First-principles data

* Zn2InAl3O8 (R-3m), +2.4% shear strain between [1-100] and [0001]: GGA-PBEsol E(ε) − E(0) 1.463 meV per atom, τ 1.889 GPa
* Ba2TiZrO6 (P4/mmm), at 6 GPa: GGA-PBEsol a 4.060 angstrom, c lattice constant 8.053 angstrom, density ρ 6.377 g cm⁻³, avg. NN distance rNN 2.152 angstrom, smallest first-neighbour distance of barium 2.805 angstrom, maximum distance from Ba to its first-shell neighbors 2.914 angstrom